amorphous As27Si8S48Se17 by DFT (r2SCAN) (remark: a learned potential made the glass) → DC dielectric constant 7.45